| Crystal | Space group | Theory | Calculated E_gap [eV] |
|---|---|---|---|
| rhombohedral ScGa₃S₆ | R3 | DFT (r2SCAN) | 1.40 |